Ta substituting for Al at the Σ5 (310)[001] symmetric tilt grain boundary in θ-CuAl2, boundary loaded with 1.1 solute atoms per nm²; DFT (PBEsol) (remark: not checked against measurements; may include another fault beside the boundary); segregation energy at the most favourable site relative to the corresponding bulk CuAl$_2$ site, negative if bound -0.34 eV